{"compound": "Fe2Pt2PdNi", "space_group": "Cm", "method": "DFT-PBEsol", "atomic volume [A^3/atom]": 13.2}